diamond cubic Si in Fd-3m, interstitial Os, charge -1, spin 1/2, about D2d symmetry, nucleus: Si with 4 Si at 2.35 to 2.36 Å, 4.49 Å from the atom with the most spin, mean of 8 alike by PBEsol on HSE06 geometries => net spin on the atom (in its Voronoi cell) 0.010 electrons
4H-SiC, boron replacing carbon paired with fluorine at an interstitial site, 4H polytype, charge +1, spin 1/2, on the quasi-cubic site of C, about Cs symmetry, nucleus: Si with 3 C at 1.87 to 1.90 Å and 1 B at 1.92 Å, 1.92 Å from the atom with the most spin, mean of 2 alike by r2SCAN on HSE06 geometries => net spin on the atom (in its Voronoi cell) 0.014 electrons
monoclinic HfO2 in P21/c, interstitial H next to interstitial H, charge +1, spin 1/2, about C1 symmetry, nucleus: Hf with 7 O at 2.10 to 2.23 Å and 1 H at 2.37 Å, with the most spin by r2SCAN on HSE06 geometries (remark: this charge is never the stable one) => net spin on the atom (in its Voronoi cell) 0.276 electrons
low quartz (SiO₂), aluminum replacing silicon paired with fluorine at an interstitial site, charge +1, spin 1/2, about C1 symmetry, nucleus: Si with 4 O at 1.59 to 1.66 Å, 1.66 Å from the atom with the most spin by HSE06 (remark: a lower, rearranged state exists; HSE06, which gave the structure, may spread the hole too far) => net spin on the atom (in its Voronoi cell) -0.013 electrons, net s spin on the atom (in its PAW sphere) -0.003 electrons, net p spin on the atom (in its PAW sphere) -0.008 electrons, net d spin on the atom (in its PAW sphere) -0.004 electrons
β-Si3N4 in P63/m, Mn on Si's site, charge 0, spin 3/2, about Cs symmetry, nucleus: Si with 4 N at 1.69 to 1.74 Å, 2.97 Å from the atom with the most spin, mean of 2 alike by PBEsol on HSE06 geometries => net spin on the atom (in its Voronoi cell) 0.023 electrons
zincblende GaP, gallium interstitial, charge +2, spin 1/2, about Td symmetry, nucleus: P with 5 Ga at 2.41 to 2.46 Å, 2.41 Å from the atom with the most spin, mean of 4 alike by HSE06 => net spin on the atom (in its Voronoi cell) 0.038 electrons, net s spin on the atom (in its PAW sphere) 0.004 electrons, net p spin on the atom (in its PAW sphere) 0.006 electrons, net d spin on the atom (in its PAW sphere) 0.010 electrons
A-type La₂O₃, aluminum replacing lanthanum, charge -1, spin 1/2, about Cs symmetry, nucleus: La with 7 O at 2.41 to 2.94 Å, with the most spin, mean of 2 alike by HSE06 (remark: the cell is far too small for this state) => net spin on the atom (in its Voronoi cell) 0.113 electrons, net s spin on the atom (in its PAW sphere) 0.001 electrons, net p spin on the atom (in its PAW sphere) 0.005 electrons, net d spin on the atom (in its PAW sphere) 0.043 electrons, net f spin on the atom (in its PAW sphere) 0.010 electrons
wurtzite AlN in P63mc, vacancy of Al next to interstitial H, charge +1, spin 3/2, about Cs symmetry, nucleus: Al with 4 N at 1.87 to 1.88 Å, 1.88 Å from the atom with the most spin, mean of 2 alike, the lower in isotropic coupling's size of 2 such by HSE06 (remark: a state with opposed spins is lower; the ground state is unsure) => net spin on the atom (in its Voronoi cell) 0.001 electrons, net s spin on the atom (in its PAW sphere) -0.003 electrons, net p spin on the atom (in its PAW sphere) -0.005 electrons, net d spin on the atom (in its PAW sphere) 0.005 electrons
zincblende SiGe in F4̄3m, vacancy on the germanium sublattice, an ordered alloy, charge -3, spin 1/2, about C2v symmetry, nucleus: Ge with 4 Si at 2.40 to 2.47 Å, 2.47 Å from the atom with the most spin, mean of 4 alike by DD-PBE0 on HSE06 geometries (remark: a lower, rearranged state exists; the state is in doubt) => net spin on the atom (in its Voronoi cell) 0.013 electrons
bixbyite In₂O₃, iron replacing indium, charge +1, spin 2, on the In site with 6 O at a mean 2.19 Å, about C2 symmetry, nucleus: In with 6 O at 2.12 to 2.29 Å, 3.33 Å from the atom with the most spin, mean of 2 alike by PBEsol on HSE06 geometries => net spin on the atom (in its Voronoi cell) 0.006 electrons
C in Fd3̄m, substitutional nitrogen paired with hydrogen at an interstitial site, charge +1, spin 1/2, about C3v symmetry, nucleus: C with 4 C at 1.52 to 1.55 Å, 2.27 Å from the atom with the most spin, mean of 3 alike by r2SCAN on HSE06 geometries => net spin on the atom (in its Voronoi cell) 0.035 electrons
zircon-type HfSiO₄, hydrogen at an interstitial site paired with hydrogen at an interstitial site, charge -1, spin 1/2, about C2 symmetry, nucleus: Hf with 8 O at 2.11 to 2.31 Å, 3.1 Å from the atom with the most spin, mean of 2 alike by PBEsol on HSE06 geometries (remark: this charge is never the stable one) => net spin on the atom (in its Voronoi cell) 0.004 electrons
cubic GaAs, phosphorus replacing gallium, charge +1, spin 1/2, about C3v symmetry, nucleus: Ga with 4 As at 2.44 to 2.49 Å, 2.49 Å from the atom with the most spin, mean of 3 alike by PBEsol on HSE06 geometries => net spin on the atom (in its Voronoi cell) 0.005 electrons